r2SCAN gives an In atom (bonded to 5 O; 3.47 Å from the defect) at an O vacancy holding two H (charge 0; as two H on metals; the missing O was bonded to 2 In and 1 Ga; nearest metals Ga at 1.8 Å, In at 2.3 Å, In at 2.4 Å, Ga at 3.2 Å and Ga at 3.4 Å) in amorphous InGaZnO4 with a low mass density of 5.24 g cm⁻³ (remark: not checked against measurements; a learned potential made the glass; with the core hole its sign may differ) an initial-state In 1s binding-energy shift (relative to its element's mean in the defect-free film) of 0.35 eV and an initial-state In 1s binding-energy shift (relative to the same atom without the defect) of 0.07 eV.